| Crystal | Space group | System | Functional | Remark | Result |
|---|---|---|---|---|---|
| monoclinic AgCl4K2Rb | P2/m | - | r2SCAN | - | electron effective mass m* 0.47 m₀ |
| monoclinic Al5As2GaNP3 | Pm | - | GFN1-xTB (tight binding) | - | Debye temperature from elastic constants 394.3 K |
| monoclinic C2H12F6N6Ti | C2/m | at 8 GPa | PET-OMat-S+D3(BJ) (machine-learned potential) | - | lowest zone-center optical phonon frequency (negative if imaginary) 88.37 cm⁻¹ |
| hexagonal BMg2N3Zn | P63/mmc | - | PBEsol | - | elastic constant C13 58.89 GPa; elastic constant C33 252.7 GPa; elastic constant C44 21.94 GPa; Poisson's ratio from the Hill-averaged bulk and shear moduli 0.348; longitudinal acoustic velocity (polycrystalline average) 7.192 km s⁻¹; aggregate shear-wave velocity VS 3.473 km s⁻¹ |
| tetragonal MgMnSe2 | P4/mmm | at 10 GPa | PBEsol+DMFT | not the ground state | maximum long-time d-shell magnetic moment in the paramagnetic phase 4.276 μB; max. d-shell μ_inst 4.338 μB |
| monoclinic I4SrV | P2/m | - | r²SCAN+rVV10 | doubtful: it includes the strain energy of another functional's geometry | E_f -1.60 eV atom⁻¹ |
| CdIn2SiO6 | R3 | +4.5% uniaxial strain along [0001] | r2SCAN | - | average lateral strain -0.925 % |
| triclinic C8H5ClAs4 | P-1 | - | r²SCAN+D4 | - | directionally averaged hole effective mass (harmonic mean) 2.396 m₀ |
| Zr5Se4 | I4/m | - | r2SCAN | - | average volume per atom 22.2 Å3/atom |
| Al3NAs2 | P-3m1 | - | r2SCAN | doubtful: the cell is unstable against strain in DFT | elastic constant C11 60.49 GPa; elastic constant C12 207.7 GPa; elastic constant C13 83.01 GPa; elastic constant C33 205.6 GPa; elastic constant C44 41.45 GPa |
| tetragonal Fe2NiZr3 | I4/mmm | - | r2SCAN | - | average DOS within approximately ±0.4 eV of the Fermi level 0.827 states/eV per atom; spin polarization ratio near the Fermi energy -10.54 %; largest on-site spin moment 1.696 μB |
| MnAuIn | I4mm | - | PBEsol | - | lowest zone-center optical phonon frequency (negative if imaginary) 85.31 cm⁻¹ |
| WMo2Ni2 | I4mm | - | r2SCAN | - | cell length a 3.128 Å; unit-cell parameter c 13.94 Å; density ρ 12.01 g/cm³; ⟨dNN⟩ 2.560 Å; shortest bond length from Ni to its first coordination sphere 2.520 Å; maximum distance from Ni to its first-shell neighbors 3.128 Å |
| orthorhombic CrSb2Ti6 | Amm2 | uniaxial [001] strain of -1% | PBEsol | - | maximum distance from Sb to its first-shell neighbors 2.826 Å; average lateral strain 0.443 % |
| rhombohedral Al2CSi | R-3m | - | PBEsol | without LO-TO splitting | maximum zone-center phonon frequency (no LO-TO splitting) 618 cm⁻¹ |
| Ti6C | P-31m | - | r2SCAN | - | average volume per atom 15.8 Å3/atom |